Computed values

Calculations on an extra Ni atom in amorphous TiSi2O6 (charge 0, mean over cells' lowest sites) with DFT (r2SCAN) (remark: this method missed its lab check; a learned potential made the glass; an electronic state is unsure) yield a nearest-neighbour distance from Ni of 1.77 angstrom.
With DFT (r2SCAN), we obtain for Ni substituting for Ga at an a-type threading edge dislocation (TED) in GaN in P63mc (Burgers vector 1/3⟨11-20⟩, line along [0001], glide plane (1-100), core structure: 8 ring, one defect per 10.4 Å of line) a dNN(Ni) at the dislocation core, q = -1 of 1.85 angstrom, a Löwdin Q(Ni), core site, charge state -1 of 1.11 e, a local magnetic moment of Ni at the dislocation core, charge state -1 (Hirshfeld partitioning) of 1.38 Bohr magnetons, a separation between the most favourable binding site and the centre of the dislocation core in charge state -1 of 0.5 angstrom and a ΔV/V (Voronoi) of its most favorable site in the clean core (q = -1) of 6.8 %.
Calculations on Ni_i in amorphous Ta3N5 (charge +3, mean over cells' lowest sites) with DFT (r2SCAN) (remark: this method missed its lab check; a learned potential made the glass) yield a nearest-neighbour distance from Ni of 1.83 angstrom.
With DFT (r2SCAN), we obtain for Ni substituting for Al at an a-type threading edge dislocation (TED) in AlN in P63mc (Burgers vector 1/3⟨11-20⟩, line along [0001], glide plane (1-100), core structure: 4 ring, one defect per 10.0 Å of line) a nearest-neighbor distance of Ni in bulk, q = -1 of 2.00 angstrom, a Löwdin charge of Ni in the bulk, charge state -1 of 1.26 e and a Hirshfeld-projected atomic moment of nickel in the bulk for defect charge -1 of 1.59 Bohr magnetons.